Task: estimate the transition-state theory on r²SCAN+rVV10 result for the reaction GaEt3 → GaEt2* + Et* (dissociative adsorption) on bare TiN film surface, (100) orientation (1.16 nm² cell) (remark: this method missed its lab check on barriers; a structure isn't fully relaxed).
Answer: log10(k/s⁻¹) from the adsorbed state at 100 °C 2.5, log10(k/s⁻¹) from the adsorbed state at 200 °C 4.6, log10(k/s⁻¹) from the adsorbed state at 300 °C 6.1 and log10(k/s⁻¹) from the adsorbed state at 400 °C 7.1

Task: estimate the GGA-PBEsol result for substitutional Ni at the Ir site of the Σ5 (310)[001] symmetric tilt grain boundary in CsCl-type IrAl (one solute atom per 0.85 nm²) (remark: not checked against measurements).
Answer: segregation energy at the most stable site, relative to a substitutional site in bulk IrAl (negative = favorable segregation) -0.27 eV

Task: estimate the HISS result for phosphorus substituting for sulfur (P_S) in zinc-blende ZnS (space group No. 216) (net spin 0 μB at charge +1 and 1 μB at charge 0) (remark: a lower electronic state was found; such values missed their lab check).
Answer: structural relaxation energy of the q = +1 state from the atomic positions of the q = 0 state 1.08 eV and structural relaxation energy of the q = 0 state from the atomic positions of the q = +1 state 2.99 eV

Task: estimate the r²SCAN result for ZnO (space group P63mc) (wurtzite structure, in biaxial tension in (10-10), equal strains in the plane, free along its normal) (remark: past the first instability in r2SCAN).
Answer: volume strain εV at 14% in-plane biaxial strain 11.9 %, volume strain εV at 15% in-plane biaxial strain 12.5 % and volume strain εV at 16% in-plane biaxial strain 15.5 %

Task: estimate the transition-state theory on HSE06-D3(BJ)//r²SCAN+rVV10 result for the etch step (*O)2SiF2 + Cl(g) → (*O)SiClF2 + *O• (Cl• breaking the Si-O back bond, from the Si side) on α-quartz SiO2(0001) slab with 9.7 F nm⁻² on the surface (1.44 nm² cell) (remark: this method missed its lab check on barriers; semilocal DFT tends to lower or remove radicals' barriers; without the halogen atom's spin-orbit coupling).
Answer: log10 of the reaction rate per free site (s⁻¹) from the gas at 1 Torr and 25 °C -20.3, log10 of the reaction rate per free site (s⁻¹) from the gas at 1 Torr and 250 °C -9.7 and log10 of the reaction rate per free site (s⁻¹) from the gas at 1 Torr and 600 °C -3.9

Task: estimate the r²SCAN-D4//ωB97X-D3(BJ) result for the gas-phase dissociative ionization e⁻ + SbCl2(NEtMe) → SbCl2 + NEtMe⁺ (rearranged) + 2 e⁻ (remark: not checked against measurements).
Answer: thermochemical threshold at 0 K 7.53 eV

Task: estimate the TASK result for gold on the silicon site near the Si4O5N2/silicon(001) interface (3.4 Å into the Si from interface 1) (remark: one site in one model; one charge is only metastable).
Answer: ε(+1/0) − E_VBM, Si -0.10 eV and ε(-1/-2) − E_VBM, Si 1.15 eV

Q: What does r²SCAN give for C diffusion along the Σ3 (112)[1-10] symmetric tilt grain boundary in fcc Rh (remark: this method missed its lab check)?
A: The activation energy for diffusion along [1-10] (including any defect formation energy) is 0.47 eV, the activation energy for diffusion along [11-1] (including any defect formation energy) is 1.83 eV, the change in diffusion activation energy from bulk to boundary (direction of lowest activation energy) is -1.15 eV and the activation enthalpy of s·δ·Dgb relative to volume diffusion, lowest-energy direction is -1.60 eV.

Task: estimate the RPBE//rev-vdW-DF2 result for the reaction Al(CH3CH(CH2)CH3)2(Cp)* → Al(CH3CH(CH2)CH3)2* + (Cp)* on Al-terminated NiAl(100) (remark: a bond is so stretched that an adsorbate may be little more than its pieces; an adsorbate's ring lies on the surface, and has nearly left its metal; the barrier may be far too high, as the path may not begin at the reactant's lowest pose; the path may not begin at the reactant's pose).
Answer: Ea from the adsorbed reactant 1.06 eV

Q: What does r²SCAN give for a Ga atom (bonded to 4 O; 3.50 Å from the defect) at an O vacancy (charge +2; the missing O was bonded to 1 In and 3 Zn; nearest metals Zn at 2.0 Å, Zn at 2.0 Å, In at 2.4 Å, Zn at 2.5 Å and Zn at 2.9 Å) in amorphous In-Ga-Zn oxide (In:Ga:Zn = 1:3:6) (remark: such values missed their lab check; a learned potential made the glass)?
A: The ⁷¹Ga quadrupolar coupling constant C_Q is -8.4 MHz and the EFG asymmetry parameter η is 0.56.

Task: estimate the r²SCAN ΔSCF on r²SCAN+rVV10 geometries result for a Si atom (bonded to O and 3 C) of intact adsorbed SiMe3(OMe) on hydroxylated monoclinic ZrO2(-111), with 4.5 bridging OH per nm² (coverage 0.75 per nm²) (remark: not checked against measurements; a bond of the surface opens).
Answer: core-level Si 2p3/2 binding-energy shift (relative to Si bonded to O and 3 C in gaseous SiMe3(OMe)) -0.15 eV, initial-state part of the Si 2p3/2 shift (relative to Si bonded to O and 3 C in gaseous SiMe3(OMe)) 0.92 eV and final-state (screening) part of the Si 2p3/2 shift (relative to Si bonded to O and 3 C in gaseous SiMe3(OMe)) -1.07 eV

Q: What does LDA on r²SCAN+rVV10 geometries give for an MFM capacitor at V = 0 (film: Pca21 Hf0.5Zr0.5O2 (001), both electrodes: W (110)) (8 cation planes thick, ordered alloy, bcc W strained to fit the film, abrupt single-domain model, polarization counted from cubic fluorite, with 1/2 F added for each outermost cation at its top interface, polarized toward the top interface) (remark: the same calculation in HSE06 missed its lab check)?
A: The n-type SBH (polarization into the interface) is 1.81 eV.